{"formula": "As1 Ga2 In1 N2", "sg": "P3m1", "xc": "HSE06", "computed energy gap [eV]": 0.00}
{"formula": "Mg1 N1 Sc2", "sg": "P6_3/mmc", "case": "(10-10) face, 8.3 Å slab", "xc": "HSE06", "computed energy gap [eV]": 0.00}
{"formula": "LiCdInSe3", "sg": "Cm", "case": "(010) surface, 10.5 Å film", "xc": "r2SCAN", "computed energy gap [eV]": 2.07}
{"formula": "Al1 O1 Ti3", "sg": "Cmcm", "case": "(1 1 0) face, 11.6 Å slab", "xc": "HSE06", "computed energy gap [eV]": 0.00}
{"formula": "Al1 Cu1 Nb1 Ni1", "sg": "I-4m2", "xc": "HSE06", "computed energy gap [eV]": 0.00}
{"formula": "Al2 Ga1 Sb3", "sg": "Cc", "case": "(0 1 0) face, 19.5 Å slab", "xc": "HSE06", "computed energy gap [eV]": 1.16}
{"formula": "calcium hexafluorotitanate", "case": "(001) slab, approx. thickness 8 Å, Br instead of the outermost F", "xc": "PBEsol", "computed energy gap [eV]": 2.76}
{"formula": "strontium trisulfide", "sg": "Aea2", "case": "(1 0 0) face, 10.1 Å slab", "xc": "MS-B86bl", "computed energy gap [eV]": 1.59}
{"formula": "Ti5Au2Al", "sg": "I4/mmm", "case": "(100) surface, 8.0 Å film", "xc": "HSE06", "computed energy gap [eV]": 0.00}
{"formula": "Al1 Zr5", "sg": "P-62m", "xc": "HSE06", "computed energy gap [eV]": 0.00}
{"formula": "BaZnCdGa2", "sg": "C2", "xc": "HSEsol", "computed energy gap [eV]": 0.00}
{"formula": "Co1 Ga2 Ru1", "sg": "Fm-3m", "case": "(1 1 0) face, 8.3 Å slab", "xc": "PBEsol", "computed energy gap [eV]": 0.00}